DFT-r2SCAN predicts that Sr2Ca2Mg2P2BiSb (Cm, #8) (remark: doubtful) has a mean electronic dielectric constant ε_∞ of 8.255 and a directionally averaged long-wavelength refractive index of 2.873.
DFT-HSE06 predicts that Ba2Ca3Ge (R-3m, #166) (remark: without LO-TO splitting) has a highest phonon wavenumber at q = 0 (without LO–TO splitting) of 217 1/cm.
DFT-HSE06 gives Hf2SiO (P63/mmc) a calculated electronic band gap of 0.00 eV.
evGW0@PBEsol gives SnSi5 (Imm2, #44) a calculated electronic band gap of 0.80 eV.
DFT-r2SCAN predicts that SrSnS3 (Pnma) (remark: without LO-TO splitting) has a highest phonon wavenumber at q = 0 (without LO–TO splitting) of 329 1/cm.
DFT-PBEsol predicts that Zr2Pt2PbSn (R3m, #160) (remark: doubtful) has a static dielectric constant ε_0 of 22.1.
DFT-r2SCAN predicts that InAlWO6 (P-31c, #163) (+3% biaxial strain in the (0001) plane, other dimensions held) has a minimum optical phonon frequency ω_min at the Γ point (imaginary modes negative) of 90.55 1/cm, a mean electronic dielectric constant ε_∞ of 4.728, a directionally averaged long-wavelength refractive index of 2.174 and an optical anisotropy Δn (n_e − n_o) of -0.136.
TM gives Ba2Sc2O5 (P4/mmm, #123) a ΔE_f of -3.23 eV per atom.